{"compound": "MnCO5", "space_group": "No. 1", "method": "r2SCAN+U+rVV10", "hole mass within layers [m_e]": 1.6, "hole density of states mass [m_e]": 3.3, "effective density of valence states at 300 K [per cm³]": 1.5e+20, "distance to the next valence band of its spin [eV]": 0.49, "distance to the valence top of the other spin [eV]": 1.07}